Simulation summary

Crystal; Space group; Case; Method; Remark; Result
1T-NiLi2O2(0001); -; film 9.9 angstroms in thickness; hybrid DFT (HSE06); -; conduction band minimum below the vacuum level 0.81 eV
monoclinic Sn3VSSe7; Cm, No. 8; -; rVV10; -; average layer-to-layer distance 5.935 Å
tetragonal Cr8N(100); P42/mnm, No. 136; film 16.5 angstroms in thickness; HSE12; -; calculated energy gap 0.00 eV
Na3Ca2BiO6; Fddd; (001) surface, 5.0 Å film; hybrid DFT (HSE06); -; ionization energy 4.72 eV
monoclinic Sn4S6SeTe; Cm, No. 8; -; DD-RSH-CAM; -; "calculated largest energy gap near the Fermi level 1.141 eV; calculated energy separation between the highest filled and lowest empty states 1.141 eV"
L12 Ni3Cr; -; Mo on the Cr site (MoCr), 1 in every 8 substituted; optB88-vdW; -; "DOS within ~0.4 eV of E_F 1.175 states/eV per atom; spin polarisation in the vicinity of the Fermi level 62.86 %; net spin magnetic moment per cell 16.8 μ_B; maximum local spin moment 2.357 μ_B"
ZrTeS4; P2/m; -; DFT (LDA); -; calculated energy gap 0.82 eV
tetragonal magnesium silicide (Mg2Si); P4/nmm, No. 129; (100) surface plane, film 6.2 angstroms in thickness; MACE-MPA-0 (machine-learned potential); -; surface formation energy 0.70 J m⁻²
InGa2Sn; P4/nmm; (101) surface, 12.3 Å film; hybrid DFT (HSE06); doubtful; DOS within ~0.2 eV of E_F 0.384 states/eV per atom
orthorhombic ZnCuPd3; Cmcm, No. 63; neutral vacant Zn site (VZn), supercell size: 30 atoms; DFT (r2SCAN); -; "average nearest-neighbor outward relaxation at the defect site -0.043 Å; maximum change in position of a host atom 0.070 Å"
rhombohedral Al3Ga2BN6; R3, No. 146; Hg on the Ga site (HgGa) (site 2 of 2), 1 in every 8 substituted; hybrid DFT (HSE06); doubtful: it includes the strain energy of another functional's geometry; substitutional energy 5.91 eV
tetragonal AuSc5Mg4; P4/mmm, No. 123; neutral vacant Sc site (VSc) (site 1 of 3), supercell size: 40 atoms; DFT (r2SCAN); -; "average nearest-neighbor outward relaxation at the defect site -0.168 Å; maximum change in position of a host atom 0.171 Å"
Ti5Si3; P63/mcm; Au substituting for Ti (15-fold site), 1 in 20; MACE-MPA-0 (machine-learned potential); -; substitutional energy 1.08 eV
InSnI3; Cmcm; Cl substituting for I (site 2 of 2), 1 in 18; DFT-PBEsol; -; substitutional energy -0.38 eV
triclinic Al7P4As3; P1, No. 1; neutral interstitial P (P_i), supercell size: 28 atoms; DFT (r2SCAN); -; calculated energy separation between the highest filled and lowest empty states 0.207 eV
hafnium disulphide (HfS2); -; nanosheet; HISS; -; "calculated largest energy gap near the Fermi level 2.601 eV; calculated energy separation between the highest filled and lowest empty states 2.601 eV"
monoclinic lanthanum diselenide (LaSe2); P21/c, No. 14; (001) surface plane, film 4.2 angstroms in thickness; hybrid DFT (HSE06); -; ionization energy 6.46 eV
LaY4Au5; P4/mmm; (110) surface, 5.0 Å film; hybrid DFT (HSE06); -; DOS within ~0.2 eV of E_F 0.748 states/eV per atom
hexagonal MoMnP2; P63/mmc, No. 194; -; hybrid DFT (HSE06); -; "DOS within ~0.2 eV of E_F 0.312 states/eV per atom; spin polarisation in the vicinity of the Fermi level -41.43 %; maximum local spin moment 2.762 μ_B"
tetragonal VTaSi2P2; P4mm, No. 99; -; r²SCAN+SOC; -; DOS within ~0.4 eV of E_F 0.224 states/eV per atom
Bi3In2Ca2; -; (001) slab, ~10 Å thick ({0001} of the parent hexagonal lattice); DFT (LDA); -; E_vac − E_F 4.32 eV
tetragonal Ni5Cr(110); P4/mmm, No. 123; film 6.9 angstroms in thickness; optB86b-vdW; doubtful; magnetic moment per atom 0.43 μB/atom
Sc5NiAg4; P4/mmm; (110) surface, 4.6 Å film; DFT (r2SCAN); -; E_vac − E_F 3.42 eV
hexagonal FeCa6N5; P63/mcm, No. 193; neutral F interstitial (F_i), pure-element reservoirs, 24-atom supercell; r²SCAN+rVV10; -; formation energy E_f -4.53 eV